Formula & Symmetry & System & Method & Remark & Result \\
\hline
NbSi2 & P6222 & (0001) surface, C40 structure, 19.7 Å slab, relaxed in the 1×1 cell, cut between atomic planes 2.19 Å apart, with Nb and Si outermost on both sides, for the Si atom 2.19 Å below the outermost atom & DFT (r2SCAN) & r2SCAN probably overstates the clean faces' magnetism & z − z$_{bulk}$ (z along the outward surface normal) 0.03 Å; displacement parallel to the surface from the ideal bulk site 0.02 Å; partial charge from Bader analysis -0.42 e; shortest silicon-niobium distance 2.551 Å \\
AuAl2 & Fm-3m & dissolved V, rich limits set by the pure elements or spontaneous vacancies, ignoring other compounds & PBEsol on r²SCAN geometries & the same calculation in r2SCAN missed its lab check & Q (V_Al mechanism, equilibrium, Au-rich, from the most stable site) 2.18 eV; Q (V_Al mechanism, equilibrium, Al-rich, from the most stable site) 2.86 eV \\
RuCp2 adsorbed on β-Si3N4(0001) with 6.0 Cl and 6.0 NH per nm² & - & coverage 0.67 per nm², intact & r²SCAN+rVV10 & - & closest-contact distance between adsorbate Ru and surface Cl atoms not bonded to each other 3.88 Å \\
the aqueous cleavage of the Si-N bond of Si(NHSiH3)(OH)2-NHSiH3 (a cluster model of silicon nitride) by HF2⁻ & - & 3 further explicit waters, etchant at 1 mol/L, associative path & ωB97M-V/SMD//B3LYP-D4 & this method missed its lab check; ωB97M-V's Si-N barriers are far below those from measured etch rates & vibrational zero-point term in the activation Gibbs energy at T = 25 °C 13.8 kJ mol⁻¹; thermal contribution to the activation enthalpy (excluding zero-point energy) at 25 °C -7.1 kJ mol⁻¹; contribution of the entropy of activation to ΔG‡ at 25 °C (−TΔS‡) 70.8 kJ mol⁻¹ \\
amorphous oxide with a metal composition of In:Ga:Zn = 1:1:4 & - & Zn atom (neighbours O at 1.95, 1.96 and 2.00 Å; H at 1.58 Å; nearest metal Zn at 2.81 Å; 1.58 Å from the defect) at an O vacancy with one H 4.2 Å away (charge -1; as H on metal; the missing O was bonded to 4 Zn; the metals nearest to the vacant site are Zn at 1.5 Å, Zn at 1.7 Å, In at 2.1 Å, Zn at 2.7 Å and Zn at 3.3 Å) & DFT (r2SCAN) & not checked against measurements; a learned potential made the glass; it may ionize in a larger cell; metals trap two of the electrons, and in HSE06 such forms are almost never as stable as charge +1; without the cell's charged background, about 0.2 eV higher per unit of positive charge; with the core hole its sign may differ & initial-state ΔBE(Zn 1s) vs. the Zn mean in the defect-free film 0.31 eV; Zn 1s binding energy shift without final-state effects, relative to the same atom in the absence of the defect 0.46 eV \\
hexagonal AlCTi$_{2}$ & P6$_{3}$/mmc & vacancy-mediated migration of La, substitutional on the Al site, paired with V_Al & DFT (r2SCAN) & this method missed its lab check; diffusion in real samples may be far faster & activation energy of diffusion with equilibrium vacancies, referenced to bulk Al 3.31 eV \\
amorphous InGaZnO4 & - & reaction Zn-O + H2S → Zn-SH + H-O of one molecule with one Zn-O bond, at one 2 Å bond picked for a low transition state, with the attacked Zn bonded to 4 O, and the leaving O to 1 Ga, 2 Zn and 1 In at angles of 111°, 120° and 122° to the bond & r²SCAN+rVV10 & not checked against measurements; a learned potential made the glass; other bonds change too; the search is unsure in glasses with a metal & ΔE(free molecule + empty glass → pre-reaction complex) 1.59 eV \\
clean AlAs(110) & - & band of the skeletal bend at C bonded to As and three C (mixed with the C-As stretch of AsH bonded to Al and C; bend of AsH bonded to Al and C; the higher in wavenumber of 2 such; one mode per cell) at the reacting site after the step AsH2C(CH3)3(g) → AsHC(CH3)3* + H* (at two bonded surface atoms (bare Al and bare As)), supercell cross-section 1.4 nm² & r²SCAN+rVV10 & not checked against measurements; the product may have lower forms & integrated IR absorption intensity per cell, polarised along the surface normal 0.1 km/mol \\
the reaction Zr(CH3O)(MeCp)2(CH3)(g) + 2 SiHCl3(g) + H2(g) → ZrSi2(s) + MeCpH(g) + cyclo[C(CH2)CHCHCHCH](g) + 1/2 C2H4(g) + HCHO(g) + 6 HCl(g) & - & MeCpH: 1-methylcyclopentadiene & rev-vdW-DF2 & this method missed its lab check, putting depositions too far uphill & ΔE$_{rxn}$ (electronic) 9.04 eV; Gibbs free energy of reaction at 200 °C and 1 bar partial pressure of each gas 4.87 eV; Gibbs free energy of reaction at 300 °C and 1 bar partial pressure of each gas 4.09 eV; Gibbs free energy of reaction at 400 °C and 1 bar partial pressure of each gas 3.32 eV \\
α-cristobalite SiO2(101) with 4.9 single silanols per nm² & - & band of the O-H stretch of weakly hydrogen-bonded OH bonded to Si (the lower in wavenumber of 2 such; 3 modes per cell) at the reacting site before the step O-H* + Si(nPr)(OMe)3 → O-Si(nPr)(OMe)2* + MeOH, 1.6 nm² cell & DFT (PBEsol) & not checked against measurements & integrated IR absorption intensity per cell, polarised along the surface normal 44 km/mol \\
hydrogen interstitial (H_i) in a-In-Hf-Zn-O with In:Hf:Zn = 3:1:2 & - & Zn–H–Zn bridge in charge state -1, bonds of 1.70 and 1.74 Å, min. H···O separation 2.59 Å & DFT (r2SCAN) & a learned potential made the glass; this method's wavenumbers just missed their lab check & maximum harmonic vibrational wavenumber of H 1423 cm-1; Bader atomic charge of H -0.48 e \\
HCl-modified H:Si(100)-(2×1) (3.4 added HCl/nm², originally one H per dimer atom) & - & recoil ejection of H from the surface, 3.711 eV primary knock-on atom H, 2.10 Å deeper than the outermost atom, 1 H–Si bond to the slab, directed along the normal toward vacuum, 1.18 nm² cell, 0 K, one simulation & r²SCAN molecular dynamics & - & peak retarding force on the recoiling hydrogen atom 2.97 eV/Å; H rise at F$_{max}$ 0.53 Å; polar emission angle as the H comes clear of the surface 34 °; E$_{∥}$ of H as it clears the surface 0.06 eV; slab KE as H clears the surface 0.02 eV; largest slab-atom displacement at the moment the ejected H comes clear 0.10 Å \\
monoclinic HfO2 & P21/c & Ti on Hf's site next to interstitial N, net spin 1 μB at charge 0 and 0 μB at charge -1 & DD-r²SCAN & one charge is never the lowest (negative U); the host also self-traps holes; such values missed their lab check & vertical photoluminescence energy for hole capture at charge -1 1.49 eV; vertical optical transition energy for hole ionization at q = 0 4.62 eV \\
Ru(tmm)(CO)$_{3}$(ads) → Ru(CO)$_{3}$(ads) + tmm(ads) on O-precovered (8.9 per nm²) Ru(10$\bar{1}$5) & - & 1.69 nm² cell, tmm: trimethylenemethane & rev-vdW-DF2 & this method missed its lab check on clean surfaces' barriers; the layer rearranges into a higher form than its reference, and a lower one may exist; an adsorbed state may be short-lived; the layer has a lower arrangement that the search missed; the search may have missed a lower arrangement of the layer & reaction barrier measured from the adsorbed reactant 1.14 eV \\
tetragonal Al$_{3}$Ru$_{2}$ & I4/mmm & V_Ru–P complex, P coordinated by 4 Ru and 5 Al, one Al displaced from its lattice site onto the Ru sublattice & RPBE on rescaled r²SCAN geometries & not checked against measurements & binding energy of interstitial phosphorus to the vacancy excluding ZPE (positive for attraction) 3.83 eV; trapping energy of interstitial phosphorus at the vacancy (positive if trapping is favourable, including r2SCAN zero-point energy) 3.85 eV \\
interstitial N beneath the Al-terminated (110) surface of γ-TiAl & - & indices of the four-atom cell, 1.5 N atoms/nm², most stable site 2.15 to 5 Å deep & rev-vdW-DF2 & this method missed its lab check on pure metals & N absorption energy E$_{abs}$ referenced to gas-phase NH$_{3}$ − 3/2 H$_{2}$ (negative values are exothermic) -1.37 eV; energy relative to adsorbed N -0.14 eV \\
zb-GaN (F-43m) (110) free-standing film of 10 cation layers & - & indexing cell 4.5 × 4.5 × 4.5 Å, surface cell 2×2, HF coverage per face: 3 per 57 Å² & LDA on r²SCAN+rVV10 geometries & not checked against measurements; sensitive to the arrangement of H & absolute difference in E$_{vac}$ between the top and bottom surfaces 0.01 eV \\
tetragonal rutile O$_{2}$Sn & - & Sc incorporated on the Sn sublattice, μ$_{tot}$(q = +1) = 2 μB, μ$_{tot}$(q = 0) = 1 μB & DD-r²SCAN + one-dimensional multiphonon theory with HSE06 coupling & from an extrapolated curve; other routes probably dominate; such values missed their lab check badly, and real capture can be far faster & direct MPE electron capture cross section at 300 K (initial charge +1) 1.4e-24 cm² \\
SiIOCH(CH$_{2}$N(CH$_{3}$)$_{2}$)(CH$_{3}$) adsorbed on Ni/Si-terminated NiSi(010) (axes b < a < c) & - & - & rev-vdW-DF2 & some starts fell apart, so it may be short-lived & d(N_ads–Si_surf), shortest 2.16 Å; nearest-neighbor distance from adsorbate Si to surface Si 2.31 Å; d(I_ads–Ni_surf), shortest 2.75 Å; adsorbate C–C bond length 1.52 Å; longest intra-adsorbate C-N bond length 1.51 Å; C–O bond distance in the adsorbate 1.43 Å \\
amorphous oxide with a metal composition of In:Ga:Zn = 10:1:1 & - & O atom (neighbours In at 2.11 Å (which has 5 O), In at 2.15 Å (6 O), In at 2.23 Å (4 O), In at 2.38 Å (6 O); 1.89 Å from the defect) at an O vacancy (charge 0; the missing O was bonded to 3 In; nearest metals In at 2.1 Å, In at 2.2 Å, In at 2.8 Å, In at 3.6 Å and In at 3.6 Å) & r²SCAN with half a core hole & such values missed their lab check; a learned potential made the glass; it may ionize in a larger cell; includes a lasting rearrangement of the glass & ΔE$_{onset}$ (O K-edge XAS, relative to the same atom without the defect) -0.55 eV; O K-edge XAS spectral centroid relative to that of the same atom in the absence of the defect -0.26 eV \\
amorphous In-Ga-Zn oxide (In:Ga:Zn = 1:1:2) & - & O atom (neighbours Zn at 1.96 Å (which has 4 O), Zn at 1.98 Å (4 O), Zn at 2.01 Å (4 O), In at 2.20 Å (6 O); 2.57 Å from the defect) at an O vacancy (charge 0; the missing O was bonded to 1 Ga and 3 Zn; nearest metals Ga at 1.4 Å, Zn at 1.7 Å, Zn at 2.0 Å, Zn at 2.2 Å and In at 2.9 Å) & LAK with a full core hole on r²SCAN geometries & such values missed their lab check; a learned potential made the glass & ΔE$_{onset}$ (O K-edge XAS, relative to the same atom without the defect) -0.06 eV; O K-edge XAS spectral centroid relative to that of the same atom in the absence of the defect 0.04 eV \\
Ge wet-etch step modeled by Ge-Ge cleavage of the GeH$_{2}$(GeH$_{3}$)-GeH$_{3}$ cluster with F⁻(aq) & - & microsolvated by 4 additional H2O, c(etchant) = 1 mol/L, direct path without an adduct & ωB97M-V/C-PCM//B3LYP-D4 & this method missed its lab check; ωB97M-V's barriers for Ge and SiGe are far above those from measured etch rates & Gibbs free energy barrier at 25 °C (largest rise from the reactants or any preceding minimum) 144.6 kJ mol⁻¹; per-bond log10 TST rate (rate in s⁻¹) for 1 M etchant at T = 25 °C -12.5 \\
InP (space group F-43m) doped with 6.1×10²⁰ cm⁻³ B occupying 3.12% of the In sublattice & - & neutral dopants in a periodic supercell, lattice constants fixed at the undoped r2SCAN+rVV10 values, without SOC & LAK on r²SCAN geometries & not checked against measurements & electron–dopant scattering potential (rms matrix element × cell volume) for states 0.93 Å⁻¹ apart and 0.90 eV from the band edge 290 eV Å³ \\
4H-CSi & - & F incorporated on the C sublattice paired with vanadium incorporated on the Si sublattice, 4H polytype, charge +3, spin 1/2, on the quasi-cubic site of C and the quasi-cubic site of Si, about C1 symmetry, nucleus: Si with 4 C at 1.85 to 1.94 Å and 1 V at 2.62 Å, 2.62 Å from the atom with the most spin & r²SCAN on HSE06 geometries & - & site spin magnetisation (Voronoi-cell integration) 0.018 electrons \\